## Cu3Co2ScO8 [R-3m]
r2SCAN results
largest atomic moment: 2.58 μB
magnetisation: 0.00 T
size of the spin polarisation at Fermi level: 0.0 %